Computed values

## (101)-oriented alpha-cristobalite SiO2 with 4.9 Q3 Si-OH surface sites per nm², band of the Si-O stretch of OH bonded to Si (the 3rd highest in wavenumber of 3 such; one mode per cell) at the reacting site after the step O-H* + Si(nPr)(OMe)3 → O-Si(OMe)3* + C3H8, in-plane cell area of 1.6 nm²
rev-vdW-DF2 results
remark: the product may have lower forms
mean length of the bonds involved in the stretch: 1.645 Å